Crystal & System & Theory & Remark & E − E_V of amorphous Si₃N₄ for the vertical +1 → 0 transition [eV] & Energy gained by relaxing the defect in charge state 0 from the geometry of charge state +1 [eV] & 1D configuration coordinate offset ΔQ, charge states +1/0 [amu^½ Å] \\
\hline
O vacancy near the interface of SiO2 on Si3N4 (model 2) & 0.6 Å from interface 1 in a-SiO₂, coordinated by 2 Si & HSE06 hybrid DFT & one site in one model; a metastable level; this method missed its lab check; includes rebonding & 3.81 & 3.17 & 11.5 \\